Q: What does rev-vdW-DF2 give for monoclinic Al₅InP₂As₃Sb in No. 8 (remark: doubtful: it includes the strain energy of another functional's geometry)?
A: The energy relative to the composition-weighted average of In₆P₂As₃Sb and Al₆P₂As₃Sb in their Cm forms is 15.03 meV atom⁻¹.